Computed values

crystal	symmetry	case	functional	remark	result
BiSbSeTe2	R3m	-	PBE+D3	doubtful: the gap is so narrow that the bands may be inverted	m_e* 0.14 m_0
GeSi7	R3	indium incorporated on the germanium sublattice, 1 in 4	SevenNet-0 (machine-learned potential)	-	substitution energy 0.4 eV